Simulation summary

We ran HSE06 on B on Si's site next to N on O's site in α-quartz SiO2 (space group P3221) (charge 0, spin 1, about C1 symmetry, nucleus: O with 2 Si at 1.59 to 1.62 Å, 2.73 Å from the atom with the most spin) (remark: the ground state is unsure; HSE06, which gave the structure, may spread the hole too far) and found that its ¹⁷O isotropic hyperfine coupling constant is -0.85 MHz, its b(¹⁷O) in A∥ = a + 2b is -2.43 MHz, its eQV_zz/h at the ¹⁷O nucleus is -5.40 MHz, its EFG asymmetry (V_xx − V_yy)/V_zz is 0.28, its N↑ − N↓ in the atom's Voronoi cell is 0.028 electrons and its N_p↑ − N_p↓ in the atom's PAW sphere is 0.025 electrons.

We ran PBEsol on HSE06 geometries on interstitial Mo in monoclinic HfO2 (space group P21/c) (charge -3, spin 1/2, about C1 symmetry, nucleus: O with 4 Hf at 2.17 to 2.28 Å and 1 Mo at 2.23 Å, 2.23 Å from the atom with the most spin) (remark: this charge is never the stable one) and found that its ¹⁷O isotropic hyperfine coupling constant is -50.0 MHz, its b(¹⁷O) in A∥ = a + 2b is -4.25 MHz, its eQV_zz/h at the ¹⁷O nucleus is -1.61 MHz and its N↑ − N↓ in the atom's Voronoi cell is 0.034 electrons.

We ran r²SCAN on HSE06 geometries on C in an interstitial position in α-Al2O3 (space group R-3c) (charge +1, spin 1/2, about C1 symmetry, nucleus: O with 4 Al at 1.86 to 1.91 Å, 2.36 Å from the atom with the most spin) (remark: this charge is never the stable one; in a test radical the isotropic part was over 25% off the all-electron value) and found that its ¹⁷O isotropic hyperfine coupling constant is -14.0 MHz and its b(¹⁷O) in A∥ = a + 2b is -3.91 MHz.